| compound | space group | method | result |
|---|---|---|---|
| Ca2TeSe | R-3m | r²SCAN+rVV10 | atomic volume 29 Å³/atom |
| tetragonal Li2CoI4 | I-42m | r²SCAN+U+rVV10 | E(VB) − E(VB−1) in the spin channel of the valence-band maximum 0.04 eV |